DFT results

When cubic BaHfO6SrZr [F-43m] is calculated with HSE06@PBE, the theoretical bandgap energy is 5.23 eV.